Computed values

- Ru in P63/mmc, I2 stacking fault on (0001): DFT (r2SCAN) (remark: not checked against measurements) fault energy 661 mJ/m², fault energy before relaxation 766 mJ/m²
- InAs (F-43m) at 6.25% O occupancy of the As site (1.1×10²¹ O atoms per cm³), periodic impurity array (q = 0), undoped r2SCAN+rVV10 latt. params., w/o SOC: TASK on r2SCAN geometries (remark: not checked against measurements; its carriers are neither clearly free nor bound) shift of the valence band edge on doping (aligned at the host's cores) -0.133 eV, spectral weight kept by the valence band edge 85 %, share of the valence band edge on O 1.7 %
- dissociation of surface-bound cyclo[C(CHCH2)CHCHCHCH] into cyclo[C(CHCH)CHCHCHCH]* and H* on RuAl(100) terminated by Al: r2SCAN+rVV10//rev-vdW-DF2 (remark: not checked against measurements) reaction energy (each species adsorbed separately) 0.77 eV
- gaseous iPrCpH, name: 1-isopropylcyclopentadiene: ωB97M-V//ωB97X-D3(BJ) C 2p share of the orbital emptied by vertical ionization 97 %, root-mean-square radius of the orbital emptied by vertical ionization 1.8 Å
- gas-phase dissociation MgMeCl → MgCl + CH3: B2GP-PLYP-D3(BJ)//ωB97X-D3(BJ) (remark: not checked against measurements) bond dissociation energy at 0 K 2.63 eV
- amorphous 4:1:1 indium-gallium-zinc oxide, O atom (bonded to 2 In and 2 Ga; 3.55 Å from the defect) at interstitial H (charge -1; as a hydroxyl; nearest metals Zn at 2.3 Å, In at 2.5 Å, In at 2.6 Å, In at 2.6 Å and In at 2.8 Å): DFT (r2SCAN) (remark: such values missed their lab check; a learned potential made the glass; it may ionize in a larger cell; metals trap two of the electrons, and in HSE06 such forms are almost never as stable as charge +1) quadrupole coupling C_Q of ¹⁷O -2.18 MHz, field-gradient asymmetry η 0.50
- freestanding (101)-oriented nonpolar Pbcn ZrO2 thin film with a thickness of 7 cation layers, bare slab, Miller indices for a 5.0 × 5.6 × 5.2 Å cell: one-shot HSE06 on r2SCAN+rVV10 orbitals and geometries (remark: not checked against measurements; the Pbcn crystal isn't quite a minimum) surface energy (mean of both faces) 1.47 J/m2, energy relative to the bulk monoclinic (P21/c) phase 639.9 meV per cation
- the gas-phase ion-pair formation e⁻ + SiF4(py) → SiF3(py)⁺ + F⁻ + e⁻, py: pyridine: PBE0-D3(BJ)//ωB97X-D3(BJ) (remark: not checked against measurements) thermochemical threshold energy at 0 K 8.09 eV
- gaseous GaH(NH2)2, name: diamidohydridogallium: ωB97M-V//ωB97X-D3(BJ) (remark: not checked against measurements; the ion is at best metastable) adiabatic electron affinity -0.36 eV, anion vertical detachment energy 0.51 eV
- conversion of the ring species cyclo[CCCH2CH2CCHCHCH2]* to cyclo[CCCH2CHCCHCHCH2]* with release of H* onto Rh(211): harmonic transition-state theory on RPBE//rev-vdW-DF2 log10 of the forward rate constant in s⁻¹ (200 °C) 6.7, log10 of the forward rate constant in s⁻¹ (300 °C) 7.8, log10 of the forward rate constant in s⁻¹ (400 °C) 8.6, log10 of the backward rate constant in s⁻¹ (300 °C, per site at unit coverages) 6.4
- amorphous Al2O3 surface with an OH density of 7.2 nm⁻², full inhibitor layer of pivalic acid (bound by tBuCOOH + OH* → C5H9O2* + H2O), 1.11 nm² slab cell, inhibitor loading 3.6 molecules/nm²: r2SCAN+rVV10 (remark: this method missed its lab check on layers' densities and losses; one patch of a glass that a learned potential made; the slab has a lower form) mean reaction energy per molecule -0.58 eV, reaction energy of putting back the most weakly held molecule -0.17 eV
- I⁺ fragment ion production via e⁻ + HfOI2 → HfOI + I⁺ + 2e⁻ in the gas phase: PBE0-D3(BJ)//ωB97X-D3(BJ) (remark: not checked against measurements; includes a large, rough spin-orbit shift) thermochemical threshold energy at 0 K 13.92 eV
- monoclinic HfO2 in P21/c, interstitial F next to interstitial H, charge +1, C1 symmetry, atom: the defect's F, with 6 O and 3 Hf as neighbours: DFT (r2SCAN) on-site force constant (stiffest axis, with all other atoms held) 10.7 eV/Å², on-site force constant (middle axis, with all other atoms held) 9.94 eV/Å², on-site force constant (softest axis, with all other atoms held) 3.85 eV/Å²
- Al in Fm-3m, substitutional Te on the Al site at the (111) intrinsic stacking fault: r2SCAN (VASP) Bader charge of Te (on the site nearest the fault plane) -1.5 e, shortest Te-Al distance (on the site nearest the fault plane) 2.915 Å, displacement of Te off its site (on the site nearest the fault plane) 0.03 Å, Bader charge of Te (far from the fault) -1.6 e, shortest Te-Al distance (far from the fault) 2.914 Å, displacement of Te off its site (far from the fault) 0.00 Å
- gadolinium-doped ZrO2 in the polar Pca2_1 phase, Gd on 6.25% of cation sites with compensating V_O on 1.56% of O sites, (001) film with εxx = εyy = 0% in the film plane, one Zr30Gd2O63 SQS supercell, homogeneous reversal, former spacer layers carrying the polarization afterwards and former polar layers acting as spacers: r2SCAN+rVV10 mean travel of the anions relative to the cations 0.522 Å, effective charge of an anion over its travel -1.99 e
- amorphous-phase In2O3, O atom (bonded to 4 In; 3.65 Å from the defect) at an O vacancy holding one H (charge +1; as H on metal; the missing O was bonded to 4 In; nearest metals In at 2.2 Å, In at 2.2 Å, In at 2.4 Å, In at 2.6 Å and In at 3.6 Å): HSE06 on r2SCAN geometries (remark: such values missed their lab check; a learned potential made the glass; includes a lasting rearrangement of the glass) quadrupole coupling C_Q of ¹⁷O -1.81 MHz